Computed values

Q: What does HSE06 give for Y5InAl4 in P4/mmm?
A: The calculated energy band gap is 0.00 eV.

Q: What does LDA give for a (0 1 0)-oriented TiAlV2C4 surface in C2/m (4.4 Å thin film) (remark: doubtful: it includes the strain energy of another functional's geometry)?
A: The surface formation energy is 3.73 J/m².

Q: What does HSE06 give for Co_Zr[0] (14-fold site) in Zr6CoSn2 in P-62m (27 atoms per supercell) (remark: doubtful: the cells may be in different spin or electronic states, so their differences needn't come from the stated change)?
A: The DOS within ~0.4 eV of E_F is 0.638 states/eV per atom.

Task: estimate the PBEsol result for Sr8Cd2In2SnSi3 in Fmm2.
Answer: calculated energy band gap 0.00 eV

Task: estimate the HSE12s result for Mo2CoNiSi2 in R3m.
Answer: calculated energy band gap 0.00 eV

Q: What does PBEsol give for a (1 0 0)-oriented ErTiGe surface in P4/nmm (4.0 Å thin film)?
A: The work function φ is 3.14 eV.

Task: estimate the MS1 result for Bi_Sn (next to 3 S and 3 Se) in Sn2GeS2Se4 in P3m1 (1/8 substitution) (remark: doubtful: it includes the strain energy of another functional's geometry).
Answer: energy of substitution 1.33 eV

Q: What does HISS give for a (1 1 0)-oriented KNaPdSe2 surface in Cmc2_1 (3.6 Å thin film)?
A: The ionization potential is 4.19 eV.

Q: What does r²SCAN+D3(BJ) give for Br_S (site 1 of 2) in Hf3ZrS2Se6 in P3m1 (1/8 substitution)?
A: The unit-cell edge length a is 3.732 Å, the cell length c is 24.57 Å, the mean dopant–neighbour distance over the 3 closest atoms is 2.800 Å and the atomic volume change ΔΩ/Ω_0 is 0.330 %.

Task: estimate the HSE06+D3(BJ) result for a sheet of YBr3 in R-3 (4 layers).
Answer: calculated E_g^dir 5.258 eV and directionally averaged hole effective mass (harmonic mean) 5.999 m0

Task: estimate the LDA result for Pd_Pt in PtIn6 in P4/mmm (1/4 substitution).
Answer: energy of substitution 0.03 eV

Task: estimate the PBEsol result for Ni substituting for Cu in 2H-YCuO2 in P63/mmc (1 in 8).
Answer: cell spin magnetic moment 1.002 Bohr magnetons and maximum local spin moment 0.870 Bohr magnetons

Q: What does r2SCAN give for a two-dimensional structure of ZrSeTe in C2/m (2 monolayers)?
A: The conduction band minimum below the vacuum level is 5.06 eV.

Q: What does PBEsol give for La4Hf3O12 in R-3?
A: The V/N is 13.3 Å^3/atom.

Task: estimate the MACE-MPA-0 (machine-learned potential) result for Co3Pt5 in P4/mmm.
Answer: lowest optical phonon frequency at Γ (imaginary shown as negative) 51.69 cm-1

Task: estimate the PBEsol result for H_i[0] in eldfellite (NaFeS2O8) (36-atom supercell, referenced to the pure elements) (remark: not the ground state).
Answer: formation energy -0.80 eV